Computed values

crystal & system & theory & remark & log10 of the reaction probability per collision from the gas (300 °C, if the layer doesn't block it) \\
\hline
the reaction Ru(cod)(CO)3* → Ru(CO)3* + cod* on Ru(0001) precovered with 1.3 cod per nm² & 1.59 nm² cell, cod: 1,5-cyclooctadiene & harmonic transition-state theory on optB88-vdW//rev-vdW-DF2 & the same calculation in rev-vdW-DF2 missed its lab check on clean surfaces' barriers; only an estimate, as no saddle converged; may be too fast, as any rise to the separated fragments isn't counted & 0.0 \\
dissociation of adsorbed CH3OH into adsorbed CH3O and H on Br-precovered Mo(321) (6.3 Br atoms per nm²) & 1.11 nm² cell & harmonic transition-state theory on rev-vdW-DF2 & this method missed its lab check on clean surfaces' barriers; any barrier to entering the layer is left out & -0.1 \\